Computed values

Task: estimate the SevenNet-0 (machine-learned potential) result for B2 NbRu (No. 221) (remark: without LO-TO splitting).
Answer: ω_max(Γ) 39 1/cm

Q: What does CHGNet 0.3.0 (machine-learned potential) give for MnO6Sr2Zr (No. 123) (remark: without LO-TO splitting)?
A: The ω_max(Γ) is 620 1/cm.